α-quartz SiO2 [#154], phosphorus-vacancy pair (P_Si–Va_O), charge 0, spin 1/2, about C1 symmetry, nucleus: O with 1 P at 1.60 Å and 1 Si at 1.63 Å, 3.13 Å from the atom with the most spin by hybrid DFT (HSE06) -> smallest-magnitude principal value of the ¹⁷O hyperfine tensor 2.35 MHz, intermediate-magnitude principal value of the ¹⁷O hyperfine tensor 10.5 MHz, oxygen-17 hyperfine interaction tensor eigenvalue farthest from zero 13.5 MHz, core contribution to the ¹⁷O Fermi contact term 1.11 MHz